Calculated properties

compound, symmetry, case, method, remark, surface energy [J/m2]
zincblende AlP, "F4̄3m, #216", "(110) face, 7.8 Å film", DFT-PBE, -, 0.88
AuIn₂Sn₂, "C2/m, #12", "(001) face, 19.1 Å film", DFT-PBE, -, 0.34
rocksalt ZnO, -, "(001) face, 19.2 Å film", DFT-PBEsol, -, 0.75
B2 NiAl, "Pm3̄m, #221", "(110) face, 8.2 Å film", EAM (force field), -, 1.88
Al₄P₂AsSb, "R3m, #160", "(112̄0) face, 4.1 Å film", DFT-PBE, -, 0.52
Mg₂SSe, "R3̄m, #166", "(112̄0) face, 3.8 Å film", DFT-PBE, doubtful: it includes the strain energy of another functional's geometry, 0.52
Ga₂PSb, "R3̄m, #166", "(112̄0) face, 5.6 Å film", RPBE+D3, doubtful: it includes the strain energy of another functional's geometry, 0.73
ZrCuSn₂, "P4/nmm, #129", "(100) face, 8.3 Å film", PET-OMat-S (machine-learned potential), -, 1.09
ReTe2, Pa-3, "(001) surface, 13.1 Å film", MACE-MPA-0 (machine-learned potential), -, 0.66
Ag₂CuAl₂, "Immm, #71", "(010) face, 5.9 Å film", DFT-PBE, -, 1.08
GaAl₂AsSb₂, "P3m1, #156", "(112̄0) face, 6.4 Å film", PET-OMat-S (machine-learned potential), -, 0.54
Ni₂B, "I4/mcm, #140", "(101) face, 6.4 Å film", vdW-DF2, doubtful: it includes the strain energy of another functional's geometry, 1.68
alpha-LiFeO2-type LiInO₂, -, "(001) face, 4.8 Å film", DFT-PBE, -, 0.74
Sc₄AlInN₆, "C2/m, #12", "(010) face, 4.7 Å film", DFT-PBE, doubtful: it includes the strain energy of another functional's geometry, 2.84
Fe2CoPd, P4/mmm, "(110) surface, 3.9 Å film", DFT (LDA), doubtful: it includes the strain energy of another functional's geometry, 2.47
InGaN₂, "P3m1, #156", "(112̄0) face, 10.0 Å film", DFT (LDA), -, 1.55